DFT results

fluorite-type CoSi2 [Fm-3m], (111) surface, 15.5 Å film
functional: DFT (PBE)
surface energy σ: 1.5 J/m²

wurtzite magnesium telluride(112̄0) surface [P6₃mc, no. 186], 9.2 Å slab
functional: DFT (r2SCAN)
remark: doubtful: it includes the strain energy of another functional's geometry
surface energy σ: 0.3 J/m²

Li₂GaAlO₄(010) surface [C2/m, no. 12], 7.1 Å slab
functional: r2SCAN+rVV10
remark: doubtful: it includes the strain energy of another functional's geometry
surface energy σ: 2.2 J/m²

BaSrBi(010) surface [Imm2, no. 44], 10.4 Å slab
functional: MACE-MPA-0 (machine-learned potential)
surface energy σ: 0.3 J/m²

Sc₂InAlN₄(112̄0) surface [R3̄m, no. 166], 4.7 Å slab
functional: DFT (r2SCAN)
surface energy σ: 2.6 J/m²

Cd [Fm-3m], (001) surface, 9.0 Å film
functional: DFT (PBE)
surface energy σ: 0.5 J/m²
experiment: Cd (phase not stated): mean surface energy 0.675 J/m² (563 to 573 K)

lithium cobalt oxide(112̄0) surface [P6₃mc, no. 186], 4.3 Å slab
functional: PET-OMAD-S (machine-learned potential)
surface energy σ: 2.2 J/m²

CO2 [P3121], (0001) surface, 7.7 Å film
functional: MACE-MPA-0 (machine-learned potential)
surface energy σ: -1.0 J/m²

wurtzite gallium phosphide(112̄0) surface [P6₃mc, no. 186], 3.9 Å slab
functional: DFT (PBEsol)
remark: doubtful: it includes the strain energy of another functional's geometry
surface energy σ: 0.7 J/m²
experiment: GaP (F-43m): surface energy 0.94 J/m² ((110) face, fracture energy, fracture experiments)

Ga₂AlN₃(112̄0) surface [P3m1, no. 156], 7.9 Å slab
functional: DFT (PBEsol)
surface energy σ: 2.1 J/m²

Zn₂SSe(112̄0) surface [P3m1, no. 156], 3.9 Å slab
functional: PET-OMAD-S (machine-learned potential)
surface energy σ: 0.3 J/m²

SnGe2Te3 [Cm], (010) surface, 4.3 Å film
functional: PW91
remark: doubtful: it includes the strain energy of another functional's geometry
surface energy σ: 0.2 J/m²

YScN₂(110) surface [P4/mmm, no. 123], 14.2 Å slab
functional: WC
remark: doubtful: it includes the strain energy of another functional's geometry
surface energy σ: 1.1 J/m²

akimotoite (magnesium metasilicate), (112̄0) facet, 4.7 Å slab
functional: DFT (PBEsol)
remark: doubtful: it includes the strain energy of another functional's geometry
surface energy σ: 1.4 J/m²

beta-silicon nitride(0001) surface, 4.4 Å slab
functional: DFT (PBEsol)
surface energy σ: 3.0 J/m²
experiment: Si3N4 (phase not stated): mean surface energy 1.8 J/m² (clean powder)

cubic tin dioxide(001) surface [Pa3̄, no. 205], 5.1 Å slab
functional: DFT (PBE)
remark: doubtful: it includes the strain energy of another functional's geometry
surface energy σ: 1.4 J/m²